Task: estimate the SOGGA result for a (100) film of silver zinc gallium sulfide AgZn2GaS4 (thickness ≈ 11 Å, indexed as {110} in the underlying tetragonal cell, Te substituted for the outermost S).
Answer: calculated smallest direct gap 1.068 eV

Q: What does r2SCAN give for a substitutional selenium impurity at the tellurium site (SeTe) (8-fold site) in yttrium cobalt telluride Y7Co2Te2 in Imm2 (substituted fraction x = 1/6)?
A: The density of states within about 0.4 eV of the Fermi level is 0.843 states/eV per atom.